Calculated properties

M-yttrium niobate, holes
functional: r2SCAN+SOC
maximum power factor divided by relaxation time at 300 K: 9.9 ×10¹⁰ W/(m K² s)
maximum power factor divided by relaxation time at 600 K: 24 ×10¹⁰ W/(m K² s)
maximum power factor divided by relaxation time at 900 K: 31 ×10¹⁰ W/(m K² s)

Nb2Ru3Si2 in R3m, electrons
functional: HSE06+SOC
maximum power factor divided by relaxation time at 300 K: 7.1 ×10¹⁰ W/(m K² s)
maximum power factor divided by relaxation time at 600 K: 19 ×10¹⁰ W/(m K² s)
maximum power factor divided by relaxation time at 900 K: 32 ×10¹⁰ W/(m K² s)

zinc cyanamide in I-42d, #122, holes
functional: HSE06+SOC
maximum power factor divided by relaxation time at 300 K: 22 ×10¹⁰ W/(m K² s)
maximum power factor divided by relaxation time at 600 K: 44 ×10¹⁰ W/(m K² s)
maximum power factor divided by relaxation time at 900 K: 57 ×10¹⁰ W/(m K² s)

gold phosphide Au3P11 in Cm, #8, holes
functional: r2SCAN+SOC
remark: The undoped crystal's own electrons and holes change the coefficient by 10 μV/K or more up to 10¹⁸ per cm³ at 900 K, and the second set's often at heavier doping and lower temperature too. Those values hang on the gap, and on giving electrons and holes the same relaxation time. r2SCAN usually makes a gap too narrow. HSE06 gives these bands a gap of 1.06 eV
maximum power factor divided by relaxation time at 300 K: 3.0 ×10¹⁰ W/(m K² s)
maximum power factor divided by relaxation time at 600 K: 11 ×10¹⁰ W/(m K² s)
maximum power factor divided by relaxation time at 900 K: 22 ×10¹⁰ W/(m K² s)